tetragonal TeY5(110) in P4/mmm, No. 123, film thickness 8.0 Å / r²SCAN+D3(BJ) / E_vac − EF: 3.06 eV
tetragonal Al4Mn5Ta(101) in P4/mmm, No. 123, film thickness 11.7 Å / PBEsol / E_vac − EF: 3.93 eV
Co2NiTa, film with its surfaces parallel to the (100) planes, approximately 9 Å thick, with Ir on the outermost Co sites / HISS (remark: doubtful) / E_vac − EF: 4.74 eV
Ta4C2SbAs in P-6m2, (11-20) surface, 8.3 Å film / r²SCAN / E_vac − EF: 4.34 eV